SnAgGeS<sub>4</sub> (Imma) / DFT-r2SCAN / resistivity times mean free path along worst axis: 36.2 ×10⁻¹⁶ Ω m²
SnAu<sub>7</sub>Ca<sub>2</sub> (P-4m2) / DFT-r2SCAN / resistivity times mean free path along worst axis: 19.7 ×10⁻¹⁶ Ω m²